Computed values

initially clean wurtzite ZnO(10-10) surface after adsorption of 4.5 H atoms per nm², removal of one surface atom as H2O(g), periodic surface cell, 1.34 nm² in area | RPBE//r2SCAN+rVV10 (remark: not checked against measurements; an upper bound) | removal energy (at the easiest site found, with any ligands taken from the surface): 0.71 eV
cleavage of fluorine from surface-bound TiF4, with TiF3 and F both staying adsorbed, on Al3Ti(110) terminated by aluminum | RPBE//rev-vdW-DF2 | activation barrier from the adsorbed reactant: 0.93 eV | energy of the transition state relative to the gas-phase reactant: -0.31 eV
amorphous phase of In-Ga-Zn-O with 4:1:1 cation stoichiometry, O atom (bonded to 3 In and 1 Zn at 2.10 to 2.26 Å), melt-quench model no. 3, without defects | LAK on r2SCAN geometries (remark: such values missed their lab check; a learned potential made the glass) | quadrupole coupling C_Q of ¹⁷O: 2.23 MHz
melt-quenched amorphous InGaZnO4 (quench rate 3 K/ps), O atom (bonded to 1 In and 2 Ga; to 2 In and 2 Ga without the defect; 3.35 Å from the defect) at an O vacancy (charge +2; the missing O was bonded to 3 Ga; nearest metals Ga at 1.7 Å, Ga at 2.1 Å, Ga at 2.7 Å, Ga at 2.7 Å and In at 3.3 Å) | HSE06 on r2SCAN geometries (remark: such values missed their lab check; a learned potential made the glass; includes a lasting rearrangement of the glass) | quadrupole coupling C_Q of ¹⁷O: 3.67 MHz
bare molybdenum(110), reaction Hf(NMe2)4 → Hf(NMe2)3* + NMe2* (Hf(NMe2)4 = tetrakis(dimethylamido)hafnium) at a full inhibitor layer of butanethiol (bound by BuSH → C4H9S* + ½ H2; 5.9 per nm²), less one molecule per cell,, in-plane cell area 1.54 nm², pressure of the gas 10 Pa | transition-state theory on r2SCAN+rVV10 (remark: not checked against measurements; a surface atom is drawn up, over an unknown barrier; from a constrained structure, not a true saddle; the final products' energy is unknown; with estimated vibrations) | log10 of the net rate per site in s⁻¹, ignoring competing reactions (150 °C): -73.9 | log10 of the net rate per site in s⁻¹, ignoring competing reactions (250 °C): -61.0 | log10 of the net rate per site in s⁻¹, ignoring competing reactions (350 °C): -52.2
the aqueous equilibrium [NbO(H3SiO4)(OH)2(H2O)2] ⇌ [NbO(H3SiO4)(OH)3(H2O)]⁻ + H⁺, ligand, in any protonation state: silicate | ωB97M-V/SMD//B3LYP-D4 with 12 explicit outer waters plus a DLPNO-CCSD(T) correction found without them (remark: the same calculation in ωB97M-V/SMD missed its lab check; the method's mean absolute error on like measurements is 1.9 log units) | pKa at 25 °C: 7.8
gaseous SeOCl2⁺, doublet, cation of: dichlorooxoselenium | ωB97X-D3(BJ) | Se-O distance: 1.682 Å | Se-Cl distance (center to ligand): 2.084 Å | Cl-Se-Cl angle: 102 degrees | Cl-Se-O angle: 104 degrees
hydroxyl-terminated α-Al2O3(0001) at a bridging OH coverage of 15.3 nm⁻², Si atom (bonded to 3 Cl and Si, and to O of the surface) of intact adsorbed Si2Cl6, θ = 0.73 nm⁻² | HSE06 ΔSCF on r2SCAN+rVV10 geometries (remark: not checked against measurements; partly dissociated, with a bond stretched by over 18%; a bond of the surface opens) | core-level Si 2p3/2 binding-energy shift (relative to Si bonded to 3 Cl and Si in gaseous Si2Cl6): -2.95 eV
the reaction cyclo[C(CH2)CHCHCHCH]* + O* → cyclo[C(CH)CHCHCHCH]* + OH* on Rh(211) | RPBE//rev-vdW-DF2 (remark: not checked against measurements) | reaction energy (each species adsorbed separately): 0.33 eV
gaseous Pt(CO)2(OH2), name: aquadicarbonylplatinum | ωB97M-V//ωB97X-D3(BJ) (remark: not checked against measurements; a structure keeps a stray imaginary mode) | adiabatic ionization energy: 7.75 eV
product-side complex on the gas-phase ligand-exchange pathway from RhF6 + Al(CH3)3 to Rh(CH3)F5 + Al(CH3)2F, quartet spin state | ωB97X-D3(BJ) | entropy at 298 K and 1 bar relative to the separated reactants: -115.7 J/(mol K) | F-Al distance (shorter additional bond between the two reactants): 1.76 Å | F-Al Mayer bond order (shorter additional bond between the two reactants): 0.70 | F-Al distance (longer additional bond between the two reactants): 1.90 Å | F-Al Mayer bond order (longer additional bond between the two reactants): 0.44 | total Hirshfeld charge on the first reactant's atoms: -0.54 e
the reaction HCOOH* → HCO* + OH* on Ru(0001) precovered with 1.3 PhEt per nm², 1.59 nm² cell, PhEt: ethylbenzene | harmonic transition-state theory on r2SCAN+rVV10//rev-vdW-DF2 (remark: the same calculation in rev-vdW-DF2 missed its lab check on clean surfaces' barriers) | log10 of the forward rate constant in s⁻¹ (200 °C): 10.8 | log10 of the forward rate constant in s⁻¹ (300 °C): 11.0 | log10 of the forward rate constant in s⁻¹ (400 °C): 11.2
thermal ALD of NiSi2 on Si-terminated NiSi2(111) from NiCp(NO), then SiCl4, then H2, doses: 10 Pa for 2 s then 100 Pa for 10 s then 100 Pa for 10 s, with 5 s purges | a mean-field microkinetic model on r2SCAN+rVV10//rev-vdW-DF2 (worse than guessing on published processes) (remark: this model missed its lab check; growth from the precursor alone may be false; the model has no sink for the precursor's carbon, so any that stays limits growth; some by-products' volatility is assumed; saturation is unsure, as dense layers rebuild the surface; no growth of NiSi2, with solid Si3N4 favoured; that may be false, as this functional puts deposition too far uphill; not yet steady) | net Ni growth per cycle (200 °C): 0.032 atoms/nm² | net Si growth per cycle (200 °C): 0.0089 atoms/nm²
polar orthorhombic (Pca21) HfO2 with Sc on 6.25% of the cation sites and Nb on 6.25% of the cation sites, stress-free, one quasi-random Hf28Sc2Nb2O64 cell, uniform polarization reversal with oxygen crossing the cation planes, through Pbcm | DFT-LDA (remark: the same calculation in r2SCAN+rVV10 missed its lab check; real films switch at far lower fields) | intrinsic coercive field from the path's steepest slope (forward): 18.2 MV/cm | intrinsic coercive field from the path's steepest slope (backward): 18.0 MV/cm
gas-phase dissociation iPr-amd⁻ → (CH3)2CHNC(CH3)NC(CH3)2 + H⁻, parent molecule: the neutral radical of the N,N'-diisopropylacetamidinato ligand | ωB97M-V//ωB97X-D3(BJ) (remark: not checked against measurements) | dissociation energy at 0 K: 2.45 eV
amorphous SiO2 with 4.1×10¹⁴ OH/cm², reaction O-H* + HfI4 → O-HfI3* + HI at a full inhibitor layer of butylphosphonic acid (bound by BuPO3H2 + OH* → PC4H10O3* + H2O; 3.4 per nm²), 1.45 nm² of surface per supercell | r2SCAN+rVV10 (remark: an unconfirmed saddle; one patch of a glass that a learned potential made; the slab has a lower form) | Bader charge of the reacting O atom at the transition state: -1.49 e | Bader charge of the reacting H atom at the transition state: 0.17 e | Bader charge of the reacting Hf atom at the transition state: 2.36 e | Bader charge of the reacting I atom at the transition state: -0.17 e
reaction ZrCl4* + H* → ZrCl3* + HCl* on Si-terminated ZrSi2(021) (axes c < a < b) | RPBE//rev-vdW-DF2 (remark: the saddle is mainly another motion than the bond's breaking) | activation barrier from the separately adsorbed reactants: 1.26 eV
gas-phase reaction InMe(OH)2 → In(OH)2 + Me | a collision-limit estimate on CCSD(T)//PBE0-D3(BJ) (remark: not checked against measurements) | log10 of an upper bound on the high-pressure rate constant in s⁻¹ (200 °C): -11.4 | log10 of an upper bound on the high-pressure rate constant in s⁻¹ (300 °C): -6.3 | log10 of an upper bound on the high-pressure rate constant in s⁻¹ (400 °C): -2.8
amorphous SiCN:H dielectric whose H atomic fraction is 21% (represented by Si46N32C26H28), reaction Si-H + H2O → Si-OH + H2 of one molecule with one Si-H bond, minimum over the sampled bonds of this type | PBE0-D3(BJ) on r2SCAN+rVV10 geometries (remark: the same calculation in r2SCAN+rVV10 missed its lab check on reaction energies; the glass is a bond-switching model; this glass's gap and easiest reactions may be those of defects) | reaction energy (from the free gas and the empty glass, with the by-product removed to the gas, negative if favourable): -1.21 eV
tungsten carbide (P-6m2), isolated [2-1-10] wire in vacuum, 0.6 nm in diameter,, W4C4 per period, 8 atoms in total | PBEsol + non-self-consistent spin-orbit coupling on rescaled r2SCAN geometries | density of states at the Fermi level: 0.643 states/(eV atom)
Lu/Nb co-substituted HfO2 (monoclinic, P21/c) with cation fractions of 6.25% and 6.25%, respectively, zero pressure, one Hf28Lu2Nb2O64 SQS | r2SCAN+rVV10 (remark: not checked against measurements) | shortest edge of the pseudocubic cell: 5.092 Å | middle edge of the pseudocubic cell: 5.189 Å | longest edge of the pseudocubic cell: 5.261 Å
surface reaction SiHCl_ads → SiCl_ads + H_ads on tetragonal MoSi2(110) terminated by both Mo and Si atoms | r2SCAN+rVV10//rev-vdW-DF2 (remark: not checked against measurements) | reaction energy (each species adsorbed separately): 0.12 eV
amorphous In-Ga-Zn oxide (In:Ga:Zn = 1:1:4), Zn atom (neighbours O at 1.91, 1.99, 2.19, 2.22 and 2.39 Å; H at 2.02 Å; nearest metal Ga at 2.83 Å; 2.02 Å from the defect) at interstitial H (charge 0; as H on metal; nearest metals Zn at 1.7 Å, Zn at 2.0 Å, Zn at 3.0 Å, Zn at 3.2 Å and In at 3.3 Å) | r2SCAN meta-GGA (remark: a learned potential made the glass; the structure isn't a minimum in HSE06; this form is never the stable one in HSE06) | net s spin on the atom (in its PAW sphere): -0.007 electrons | net p spin on the atom (in its PAW sphere): 0.000 electrons | net d spin on the atom (in its PAW sphere): 0.033 electrons
β-Si3N4(0001) surface terminated with 6.0 NH2 and 6.0 NH per nm², band of the antisymmetric N-H stretch of weakly hydrogen-bonded NH2 bonded to Si (one mode per cell) at the reacting site after the step N-H* + SiMe3Cl → N-SiMe2Cl* + CH4, computational cell 1.5 nm² in area | DFT (PBEsol) (remark: the product may have lower forms) | mean length of the stretching bonds: 1.025 Å